PBEsol predicts that cubic Pd7Li (Fm-3m) has a density of states within about 0.2 eV of the Fermi level of 1.472 states/eV per atom, a shear modulus (Hill average) of 59.05 GPa, a Young's modulus (Hill average) of 159.4 GPa, an elastic constant C11 of 225.2 GPa, an elastic constant C12 of 152.7 GPa and an elastic constant C44 of 81.84 GPa.
PBE gives tetragonal NiCo5Nb2Ti2 (P4/mmm) a density of states within about 0.2 eV of the Fermi level of 1.078 states/eV per atom, a spin polarisation near the Fermi level of 13.76 % and a largest spin moment on one atom of 1.141 μB.
PBE gives PtPd3SiGe3 (Pm) (+1% biaxial strain in the (001) plane) a density of states within about 0.2 eV of the Fermi level of 0.264 states/eV per atom, an energy relative to the unstrained cell of 1.853 meV/atom and a mean in-plane stress, positive in tension of 1.748 GPa.
LDA predicts that ZrMoTe4 (P-6m2) (+4.5% biaxial strain in the (0001) plane, other dimensions held) (remark: doubtful) has a density of states within about 0.2 eV of the Fermi level of 0.323 states/eV per atom.
r2SCAN predicts that tetragonal TiNbSr2O6 (P4/mmm) has a density of states within about 0.2 eV of the Fermi level of 0.192 states/eV per atom.
LDA gives orthorhombic AlNi (Pnma) a density of states within about 0.2 eV of the Fermi level of 0.371 states/eV per atom.
PBE gives MnP-type PtGe (applied [001]–[010] shear of +4.5%) a density of states within about 0.2 eV of the Fermi level of 0.259 states/eV per atom.
PBE gives monoclinic Sn2NiCu3Au2 (Pm) a density of states within about 0.2 eV of the Fermi level of 0.403 states/eV per atom.
LDA predicts that tetragonal InCd3 (I4/mmm) (under 8 GPa) has a density of states within about 0.2 eV of the Fermi level of 0.312 states/eV per atom and a mean Fermi velocity of 14.53 10⁵ m/s.
PBEsol gives LaHf3Bi5 (P-62m) (at 4.5 GPa) a density of states within about 0.2 eV of the Fermi level of 0.481 states/eV per atom.
PBEsol+SOC predicts that orthorhombic VWO4 (Cmmm) ((001)-plane biaxial strain: +2%) has a density of states within about 0.2 eV of the Fermi level of 0.527 states/eV per atom.
LDA (VWN) predicts that hexagonal MnS (P6_3/mmc) (remark: not the ground state) has a density of states within about 0.2 eV of the Fermi level of 0.615 states/eV per atom, a spin polarisation near the Fermi level of -22.50 % and a largest spin moment on one atom of 1.893 μB. In the lab, MnS (α, Fm-3m) shows an ordered moment of 5 μB (for Mn, 4.2 K).
PBE gives cubic NbZrF6 (Fm-3m) ((111)-plane biaxial strain: +0.5%) a density of states within about 0.2 eV of the Fermi level of 1.089 states/eV per atom, an energy relative to the unstrained cell of 0.031 meV/atom and a mean in-plane stress, positive in tension of 0.109 GPa.
PBE predicts that Ruddlesden-Popper MoSr2O4 has a density of states within about 0.2 eV of the Fermi level of 0.373 states/eV per atom.
vdW-DF-C09 gives MnSSe (P2/m) a density of states within about 0.2 eV of the Fermi level of 0.538 states/eV per atom, a spin polarisation near the Fermi level of -23.67 % and a largest spin moment on one atom of 2.845 μB.
PBE predicts that tetragonal Ga3SbS4 (I4/mmm) ((001)-plane biaxial strain: -1.5%) (remark: doubtful) has a density of states within about 0.2 eV of the Fermi level of 0.456 states/eV per atom.
WC predicts that cubic Ga3V (Pm-3n) (remark: not the ground state) has a density of states within about 0.2 eV of the Fermi level of 1.154 states/eV per atom, a spin polarisation near the Fermi level of 30.48 % and a largest spin moment on one atom of 1.774 μB.
PBE+D3(BJ) predicts that TaAlF5 (Immm) (+1.5% biaxial strain in the (001) plane) has a density of states within about 0.2 eV of the Fermi level of 1.068 states/eV per atom, an energy relative to the unstrained cell of 2.658 meV/atom and a mean in-plane stress, positive in tension of 2.036 GPa.
PBE gives hexagonal AgTe (P6_3/mmc) a density of states within about 0.2 eV of the Fermi level of 0.625 states/eV per atom, a mean Fermi velocity of 6.103 10⁵ m/s and an energy relative to the Pnma structure of 44.77 meV/atom.
r2SCAN predicts that monoclinic Ni2Pt2GeSi3 (Pm) has a density of states within about 0.2 eV of the Fermi level of 0.242 states/eV per atom.
PBEsol gives B2 AlFe a density of states within about 0.2 eV of the Fermi level of 1.071 states/eV per atom, a spin polarisation near the Fermi level of -72.64 %, a shear modulus (Hill average) of 110.0 GPa, a Young's modulus (Hill average) of 276.8 GPa, an elastic constant C11 of 281.1 GPa and an elastic constant C12 of 145.5 GPa. In the lab, it shows a Young's modulus of 263 GPa (ordered bcc).
PBE gives tetragonal GaMnCu2Se4 (I-4) ((001)-plane biaxial strain: +1.6%) a density of states within about 0.2 eV of the Fermi level of 0.355 states/eV per atom, a spin polarisation near the Fermi level of 98.88 %, a largest spin moment on one atom of 3.946 μB, an energy relative to the unstrained cell of 1.979 meV/atom and a mean in-plane stress, positive in tension of 0.869 GPa.
rev-vdW-DF2 predicts that hexagonal BiWI (P-6m2) has a density of states within about 0.2 eV of the Fermi level of 0.976 states/eV per atom.
PBE gives tetragonal CuZrSi2 (P4/nmm) ((001)-plane biaxial strain: -3%) a density of states within about 0.2 eV of the Fermi level of 0.346 states/eV per atom.